{"compound": "the reaction NiCl2* → NiCl* + Cl* on Ni-terminated δ-Ni2Si(100) (axes b < a < c) precovered with 9.6 O per nm²", "system": "1.05 nm² cell", "method": "rev-vdW-DF2", "remark": "the layer has a lower arrangement that the search missed; the barrier may be too high, as the path starts above the reactants' lowest state; the surface itself rearranges; the layer rearranges into a higher form than its reference, and a lower one may exist; may include a further rebuilding of the surface; the saddle is mainly another motion than the bond's breaking", "Ni-Cl distance in the transition state (breaking bond) [Å]": 2.35, "magnitude of the transition state's imaginary frequency (rigid slab) [cm-1]": 9, "net Bader charge on the adsorbate in the transition state [e]": -0.36, "zero-point correction to the forward barrier [eV]": 0.00}